Simulation summary

Task: estimate the PET-OMat-S (machine-learned potential) result for TiNiSi in F-43m.
Answer: bulk modulus 139 GPa

Task: estimate the DFT (PBEsol) result for a neutral Ti vacancy in TiMoN2 in Pmm2 (vs. pure elements, 32 atoms/cell).
Answer: defect formation energy 5.3 eV

Task: estimate the TPSS result for a Zn atom occupying an Ag lattice site in BaIrAgIn2 in I4mm (site fraction 1/5).
Answer: density of states within about 0.4 eV of the Fermi energy 0.600 states/eV per atom

Q: What does MACE-MPA-0 (machine-learned potential) give for the (100) surface of YAlO3 in Pnma (t_film = 8.0 Å)?
A: The E_surf is 1.3 J/m2.

Task: estimate the DFT (PBEsol) result for a neutral H interstitial defect in HfZrO4 in Pc (vs. pure elements, 24 atoms/cell).
Answer: defect formation energy 2.0 eV

Task: estimate the DFT (r2SCAN) result for a neutral P antisite on the Hg site in HgP4 in P21/c (40-atom supercell).
Answer: net magnetic moment of the simulation cell (spin only) 1 μB and maximum site-projected spin moment 0.202 μB

Task: estimate the DFT (PBEsol) result for the (110) surface of β-Sn in I41/amd (t_film = 6.2 Å).
Answer: electron work function 4.2 eV
As measured, Sn (I41/amd) has a work function of 4.38 eV (clean surface in vacuum).

Q: What does DFT (PBEsol) give for a neutral Cu interstitial defect in Ba2ZrSnO6 in P4/mmm (30-atom supercell)?
A: The max. displacement of host atoms is 0.454 Å.